First-principles data

When a (110)-oriented surface of Ga2AsBi (I-42d) (film thickness 10.6 Å) is calculated with DFT (r2SCAN), the computed band gap is 0.66 eV.
We ran HISS+SOC on ScAu4 (I4/m) and found that its computed band gap is 0.00 eV.